DFT-PBEsol gives monoclinic Al3GaN4 (C2/m) (+1% (001) biaxial strain) an electron effective mass of 0.28 m_e. PBE+D3(BJ) gives anti-CdCl2-type Cs2O (R-3m) an electron effective mass of 0.37 m_e. DFT-r2SCAN gives trigonal Ga2AlIn3N6 (P31m) an electron effective mass of 0.12 m_e. PW91+U gives orthorhombic MnMgSSe (Pmm2) (remark: not the ground state) an electron effective mass of 0.19 m_e. BLYP predicts that tetragonal ZrOS (I-4m2) (remark: doubtful: the gap is so narrow that the bands may be inverted) has an electron effective mass of 0.19 m_e. PBE+U gives orthorhombic SnCSi2O8 (Immm) an electron effective mass of 0.38 m_e. DFT-PBEsol gives trigonal CdMg2O3 (P-3m1) (lattice fixed to that of Mg2ZnO3) an electron effective mass of 0.33 m_e. GLLB-SC gives monoclinic VMgAsO6 (Cm) (remark: doubtful) an electron effective mass of 3.45 m_e. PW91 predicts that CsKF2 (R-3m) (on the lattice of CsAgF2) has an electron effective mass of 0.44 m_e. DFT-PBEsol predicts that tetragonal Sn2PbSrO6 (P4/mmm) has an electron effective mass of 0.24 m_e. PBE+D3(BJ) predicts that SnTiI8 (P2) (remark: doubtful) has an electron effective mass of 1.09 m_e. DFT-PBEsol gives La2ScAlO6 (P4/mcc) an electron effective mass of 0.67 m_e. revPBE+D3(BJ) gives hexagonal diamond (C) ((0001) in-plane biaxial strain of +1.6%, no out-of-plane cell relaxation) an electron effective mass of 0.36 m_e. As measured, unstrained C (diamond, Fd-3m) has an electron mass of 0.386 m_e (single crystal, conductivity, time-resolved cyclotron resonance). WC gives monoclinic SnSi5 (P21/m) (+1% (001) biaxial strain) (remark: doubtful: the gap is so narrow that the bands may be inverted) an electron effective mass of 0.33 m_e. DFT-PBEsol gives tetragonal ScAsO4 (I41/a) an electron effective mass of 0.83 m_e. DFT-r2SCAN predicts that orthorhombic SnGeSi2O8 (Imm2) has an electron effective mass of 0.33 m_e.